Computed values

[r²SCAN] Si, complex formed by interstitial H and substitutional Au, charge 0, Cs symmetry, local vibrational mode: the highest of 2, mainly a stretch of Au-H (remark: the ground state's spin is unsure): mode frequency (harmonic) = 1567 cm^-1, harmonic wavenumber for a supercell of 64 lattice sites with single-k-point sampling = 1546 cm^-1, harmonic vibrational frequency of the deuterated defect (H → D) = 1112 cm^-1